compound & space group & system & theory & remark & result \\
\hline
an intermediate of the gas-phase ligand exchange Pt(CH2CHCH2)2 + AlCl3 → Pt(CH2CHCH2)Cl + Al(CH2CHCH2)Cl2 & - & singlet, with both the old and the new bonds & PW6B95-D3(BJ)//ωB97X-D3(BJ) & not checked against measurements & enthalpy relative to the separated reactants at 298 K -102.3 kJ mol⁻¹ \\
(Li, V)-codoped AlN in the rocksalt structure (16.7% and 16.7% of cation sites, respectively) & - & stress-free, one quasi-random Al32Li8V8N48 cell & r²SCAN & the same calculation in r2SCAN+rVV10 missed its lab check; a structure wasn't relaxed in its final electronic state; a structure has almost no gap, so the k-mesh may be too coarse; sensitive to the k-mesh or electronic state & energy relative to the wurtzite phase 42.5 meV per formula unit \\
the reaction Si2H6* → SiH3SiH2* + H* on Si-terminated CoSi2(111) precovered with 16.1 Si per nm² & - & 1.12 nm² cell & harmonic transition-state theory on r2SCAN+rVV10//rev-vdW-DF2 & the same calculation in rev-vdW-DF2 missed its lab check on clean surfaces' barriers & 200 °C forward rate constant, log10(k/s⁻¹) 7.8; 300 °C forward rate constant, log10(k/s⁻¹) 8.6; 400 °C forward rate constant, log10(k/s⁻¹) 9.1; 300 °C reverse rate constant per site at unit coverages, log10(k/s⁻¹) -0.8; log₁₀ of the surface reaction probability per collision from the gas phase at 300 °C -3.7 \\
CH$_{3}$C(CH$_{2}$)(CH$_{3}$)N* → CH$_{3}$C(CH$_{2}$)CH$_{3}$* + N* on the Si-terminated TaSi$_{2}$(10-12) surface & - & - & RPBE//rev-vdW-DF2 & the surface itself rearranges; the barrier may be far too high, as the path may not begin at the reactant's lowest pose & activation barrier relative to the adsorbed reactant 0.68 eV \\
fcc Cu(111) / Al4-terminated Pnma Al3Ni(011) junction & - & listed from the bottom up, matched at 20:2 surface cells, strained by up to 2.1%, each crystal's close-packed rows turned from the last one's by 7° & r²SCAN & an idealized interface & Cu–Al$_{3}$Ni interlayer spacing (Cu bottom, Al$_{3}$Ni top) 2.06 Å; d$_{min}$(Cu–Al) across the lower Cu/upper Al$_{3}$Ni interface 2.32 Å; d$_{min}$(Cu–Ni) across the lower Cu/upper Al$_{3}$Ni interface 2.45 Å \\
the aqueous oxidation of the Si-Ge bond of SiH(GeH3)(OH)-GeH3 (a cluster model of SiGe) by peracetic acid & - & 3 further explicit waters, etchant at 1 mol/L, multistep oxidation & ωB97M-V/SMD//B3LYP-D4 & this method missed its lab check & electronic energy ΔE of the prereaction complex referenced to the free reactants -40.6 kJ mol⁻¹; electronic energy of the first transition state (Si–O bond formation with 2 hydrogen transfers) with respect to the isolated reactants 12.3 kJ mol⁻¹; ΔE$_{elec}$ of the first intermediate (adduct) vs. separated reactants 6.7 kJ mol⁻¹; electronic energy change from the isolated reactants to transition state 2 (2 transfers of hydrogen) 8.8 kJ mol⁻¹; electronic energy of the second intermediate (adduct) relative to the isolated reactants -24.9 kJ mol⁻¹; electronic energy of the third transition state relative to the separated reactants (Si-O forms, Ge-O forms, Si-Ge breaks and O-O breaks) 22.8 kJ/mol \\
insertion channel of the gas-phase SiH$_{2}$ + MoF$_{5}$ reaction leading to Mo(SiH$_{2}$F)F$_{4}$ & - & - & ωB97X-D3(BJ) & - & Hirshfeld charge at the Mo center of the product 0.84 e; Hirshfeld charge at the Si center of the product 0.33 e \\
aqueous [SiF(OH)4]⁻ & - & trigonal bipyramidal, singlet & ωB97M-V/SMD//B3LYP-D4 with no outer waters & - & HOMO eigenvalue -10.405 eV; lowest unoccupied MO energy (orbital may be spatially diffuse) 0.791 eV; continuum solvation free energy ΔG$_{solv}$ -289.1 kJ mol⁻¹; dipole moment about the center of mass 1.87 D \\
self-trapped holes (a peroxide at charge +2) in amorphous In-Ga oxide (In:Ga = 3:1) & - & on atoms within a few Å of an O site at the top of the valence band, originally bonded to In at 2.03 Å, In at 2.05 Å, In at 2.21 Å & HSE & a learned potential made the glass; not checked against measurements, and a related check on crystals missed; a single hole may be bound too weakly; one site in one model; a lower form of another sort isn't counted & (2+/+) charge transition level below the CBM 0.72 eV; (+/0) charge transition level below the CBM 1.64 eV; (2+/+) charge transition level above the VBM 1.54 eV; (+/0) charge transition level above the VBM 0.63 eV \\
GaAs & F-43m & cleavage on the (110) plane, cut between atomic planes 2.00 Å apart, with Ga and As outermost on both sides & r2SCAN+rVV10 on r2SCAN geometries & not checked against measurements & relaxed W$_{sep}$ (1×1 cell, total for the two surfaces) 1.709 J/m²; unrelaxed cleavage energy (total for both faces) 2.77 J/m²; maximum traction under rigid separation (estimated at the r2SCAN peak-traction opening) 17.3 GPa \\
reaction Mo(N(CH3)2)4(g) + Si2H6(g) → MoSi2(s) + 4 CH3NCH2(g) + 5 H2(g) & - & - & rev-vdW-DF2 & this method missed its lab check, putting depositions too far uphill & electronic energy change of the reaction, ΔE 1.30 eV; ΔG at 200 °C with each gas at 1 bar -3.82 eV; ΔG at 300 °C with each gas at 1 bar -4.73 eV; ΔG at 400 °C with each gas at 1 bar -5.64 eV \\
gas-phase reaction Al(CH3)2Cp → Al(CH3)2 + Cp & - & - & ωB97M-V//PBE0-D3(BJ) & not checked against measurements & 298 K enthalpy of reaction 347.2 kJ mol⁻¹ \\